Simulation summary

When tetragonal CrPt₂Ni (I-4m2, No. 119) is calculated with N12, the density of states within about 0.4 eV of the Fermi energy is 1.215 states/eV per atom and the largest local spin magnetic moment μ_spin is 2.140 μB.
We ran HSEsol on trigonal Pt₅S₄Se₃Te₃ (P3m1, No. 156) and found that its density of states within about 0.4 eV of the Fermi energy is 0.155 states/eV per atom.
When monoclinic lanthanum diarsenide (P2₁/c, No. 14) is calculated with HISS+SOC, the calculated bandgap energy is 0.56 eV.
We ran r2SCAN meta-GGA on monoclinic Mg₂Au₂Ag₃(100) (C2/m, No. 12) (film 13.2 angstroms in thickness) and found that its average distance from each atom to its closest neighbor is 2.780 angstrom, its film thickness (nucleus to nucleus) is 12.25 angstrom and its min. internuclear distance is 2.715 angstrom.
When Ag on the Rh site (Ag_Rh) in rhombohedral BaRh₂Zn (R-3m, No. 166) (6.25% Ag-doped) is calculated with r²SCAN+SOC, the density of states within about 0.4 eV of the Fermi energy is 0.583 states/eV per atom.
When the (10-10) surface of Hf3Ir3GaGe2 (P-62m) (5.6 Å film) is calculated with r2SCAN meta-GGA, the density of states within about 0.2 eV of the Fermi energy is 0.638 states/eV per atom.
When PbSb2O6-type manganese(II) antimonate(11-20) (film 5.2 angstroms in thickness) is calculated with HSE06 hybrid DFT (remark: doubtful: the cell's symmetry or starting geometry may have kept it from a lower structure), the CBM depth below vacuum is 5.58 eV.
When tetragonal MoRh₆Ga (P4/mmm, No. 123) is calculated with DFT (PBEsol), the density of states within about 0.4 eV of the Fermi energy is 0.734 states/eV per atom, the isotropic shear modulus μ (Hill approximation) is 141.4 GPa, the VRH Young's modulus is 361.8 GPa, the C11 is 493.0 GPa, the C12 is 115.8 GPa and the C13 is 205.1 GPa.
When the (110) surface of RuB (I41md) (9.0 Å film) is calculated with r2SCAN meta-GGA, the average distance from each atom to its closest neighbor is 2.002 angstrom, the film thickness (nucleus to nucleus) is 7.866 angstrom and the min. internuclear distance is 1.737 angstrom.
When the (100) surface of FeCo5Ni2 (I4/mmm) (5.2 Å film) is calculated with r2SCAN meta-GGA, the average distance from each atom to its closest neighbor is 2.431 angstrom, the film thickness (nucleus to nucleus) is 3.476 angstrom and the min. internuclear distance is 2.412 angstrom.
When an atomically thin sheet of hafnium molybdate is calculated with HSE12, the IP is 10.31 eV.
We ran DFT (PBEsol) on orthorhombic CrIr₅ (Amm2, No. 38) and found that its K_0 is 372 GPa.